DFT results

r2SCAN+rVV10 predicts that the reaction Hf(C2H5)3* + F* + C2H6(g) → Hf(C2H5)4* + HF(g) at a top Hf atom (originally bonded to 6 F) on amorphous HfF4 (1.39 nm² cell) (remark: not checked against measurements; one site of one small amorphous model) has a ligand-uptake reaction energy of 3.94 eV.
rev-vdW-DF2//r2SCAN+rVV10 predicts that the reaction In* + F* + CH3SH(g) → In(SCH3)* + HF(g) at a top In atom (originally bonded to 6 F) on InF3(01-12) (1.17 nm² cell) (remark: not checked against measurements) has a ligand-uptake reaction energy of -0.42 eV.
rev-vdW-DF2//r2SCAN+rVV10 gives the reaction Zr(OH)2* + F* + H2O(g) → Zr(OH)3* + HF(g) at the added Zr atom (originally bonded to 6 F) on β-ZrF4(100) with one added ZrF4 unit (1.54 nm² cell) (remark: not checked against measurements) a ligand-uptake reaction energy of 0.29 eV.
rev-vdW-DF2//r2SCAN+rVV10 gives the reaction La(tfac)2* + Cl* + Htfac(g) → La(tfac)3* + HCl(g) (tfac = trifluoroacetylacetonate) at a top La atom (originally bonded to 8 Cl) on (10-10) surface of LaCl<sub>3</sub> (1.96 nm² cell) (remark: not checked against measurements) a ligand-uptake reaction energy of 0.20 eV.
RPBE//r2SCAN+rVV10 gives the reaction Ga(NMe2)2* + F* + Ga(NMe2)3(g) → Ga(NMe2)3* + GaF(NMe2)2(g) at the added Ga atom (originally bonded to 6 F) on GaF3(01-12) with one added GaF3 unit (2.01 nm² cell) (remark: not checked against measurements; a state may be metastable) a ligand-uptake reaction energy of 0.30 eV.
RPBE//r2SCAN+rVV10 gives the reaction HfCl2* + F* + HCl(g) → HfCl3* + HF(g) at a top Hf atom (originally bonded to 6 F) on (-111) surface of HfF<sub>4</sub> (1.78 nm² cell) (remark: not checked against measurements; a state may be metastable) a ligand-uptake reaction energy of 0.65 eV.
r2SCAN+rVV10 gives the reaction Zr(NMe2)3* + F* + HNMe2(g) → Zr(NMe2)4* + HF(g) at a top Zr atom (originally bonded to 6 F; already out on the surface, 6.4 Å from its lattice site) on fluorinated (-111) surface of monoclinic ZrO<sub>2</sub> with 18.0 F atoms per nm² (in a rebuilt form of the surface, 1.33 nm² cell) (remark: not checked against measurements; includes a rearrangement of the surface; the surface has many rebuilt forms, and lower ones may exist; the surface is metastable, as it has a lower form) a ligand-uptake reaction energy of 0.77 eV.
RPBE//r2SCAN+rVV10 predicts that the reaction Cr(CH3)* + F* + Al(CH3)3(g) → Cr(CH3)2* + AlF(CH3)2(g) at a top Cr atom (originally bonded to 5 F) on fivefold site on the (01-12) surface of CrF<sub>3</sub> (1.27 nm² cell) (remark: not checked against measurements; a state may be metastable; its electronic state is in doubt) has a ligand-uptake reaction energy of 0.74 eV.
HSE06-D3(BJ)//r2SCAN+rVV10 gives the reaction PbBr* + F* + SiBr4(g) → PbBr2* + SiFBr3(g) at a top Pb atom (originally bonded to 7 F) on β-PbF<sub>2</sub> (111) surface (1.35 nm² cell) (remark: not checked against measurements; may include a rearrangement of the surface) a ligand-uptake reaction energy of -1.08 eV.
RPBE//r2SCAN+rVV10 predicts that the reaction Y(SCH3)* + CH3SH(g) → Y(SCH3)2* + H* (on O) at a top Y atom (originally bonded to 5 O) on clean Y<sub>2</sub>O<sub>3</sub>(111), bixbyite (D5_3) structure (1.94 nm² cell) (remark: not checked against measurements; a state may be metastable) has a ligand-uptake reaction energy of -0.37 eV.
RPBE//r2SCAN+rVV10 predicts that the reaction CuCl(CO)* + CO(g) → CuCl(CO)2* at a top Cu atom (originally bonded to 1 O) on clean Cu<sub>2</sub>O(111) slab (1.24 nm² cell) (remark: not checked against measurements; a state may be metastable; its electronic state is in doubt) has a ligand-uptake reaction energy of -0.30 eV.
rev-vdW-DF2//r2SCAN+rVV10 predicts that the reaction La* + Htfac(g) → La(tfac)* + H* (on O) (tfac = trifluoroacetylacetonate) at a top La atom (originally bonded to 6 O) on bare hexagonal La2O3(0001) (1.20 nm² cell) (remark: not checked against measurements) has a ligand-uptake reaction energy of -1.75 eV.